DFT results

According to r²SCAN-L, AlNbPt2 (P4/mmm, No. 123) has an electronic density of states near the Fermi level (within about 0.2 eV) of 0.655 states/eV per atom and a mean Fermi velocity ⟨v_F⟩ of 4.139 10⁵ m/s. At the SCAN level, ordered ZnS0.5Te0.5 (P3m1, No. 156) shows a cell volume per atom of 23.6 A^3/atom. At the PBEsol level, AgBSe2 (Cc, No. 9) (at 8 gigapascals) (remark: without LO-TO splitting) shows a highest-frequency Γ mode without LO–TO splitting of 668 cm^-1. At the HSE06 level, Hf4W (I4/m, No. 87) shows a ΔH_f of 0.12 eV/atom. At the HSE06 level, BeZn2STe2 (P63mc) (-1.5% biaxial strain in the (11-20) plane) shows a calculated direct gap E_g,dir of 1.441 eV, a strain-induced change in total energy of 4.074 meV/atom and an average of the two in-plane principal stresses (tension taken as positive) of -1.847 GPa. At the OFR2 level, Ir2Pd3 (C2/m, No. 12) shows an electronic density of states near the Fermi level (within about 0.4 eV) of 1.270 states/eV per atom. At the WC level, Cu2MgY (Fm-3m, No. 225) shows a cell volume per atom of 17.2 A^3/atom. According to PBEsol, LaPPd (I4_1md, No. 109) has a cell volume per atom of 20.6 A^3/atom.